DFT results

According to MACE-MPA-0 (machine-learned potential), MgLaZn2In (C2) has a ΔE_f of -0.35 eV atom⁻¹.
According to MGGAC, Ba3Ga2O6 (I4/mmm) (at 5 GPa) has a calculated direct gap E_g,dir of 2.292 eV.
At the DFT (PBEsol) level, CrMoN2 (P4/mmm) (pressure: 6 GPa) shows a density of states within about 0.2 eV of the Fermi energy of 0.725 states/eV per atom, an avg. Fermi velocity v_F of 3.882 10⁵ m/s, a spin polarization near the Fermi level of 7.81 % and a largest single-site spin moment (m_max) of 2.201 μB.
At the r2SCAN+D3(BJ) level, SiH3F (silyl fluoride) (P21/c) (+1.5% [001]/[010] shear strain) shows an energy difference ΔE with respect to the unstrained lattice of 0.030 meV atom⁻¹ and a shear stress of 0.055 GPa.
According to PET-OMat-S (machine-learned potential), Pb2BiInS5 (Cmc21) (remark: doubtful: it relaxed to a cell whose proportions differ from the given one's by over 8%) has a min. optical phonon freq. at Γ (imag. as negative) of 14.55 cm^-1.
According to DFT (PBEsol), CaCoSb2 (P4/nmm) (at 6 GPa) has a net magnetization of 0.13 μB per atom.
At the HSE06+D3(BJ) level, SbPS (P4/nmm) shows a density of states within about 0.2 eV of the Fermi energy of 0.209 states/eV per atom.
According to DFT (PBEsol), Ti2MnPd2CoAl2 (P-4m2) has a ΔE_f of -0.59 eV atom⁻¹.